First-principles data

With r²SCAN, we obtain for TiCo4Au [No. 216] (remark: doubtful) a volume per atom of 12.7 Å³/atom.
With r²SCAN+rVV10, we obtain for ordered TaWSe2.5Te1.5 [No. 1] a unit cell dimension a of 3.474 angstrom, a unit cell dimension b of 6.015 angstrom and a cell parameter along the c axis of 13.90 angstrom.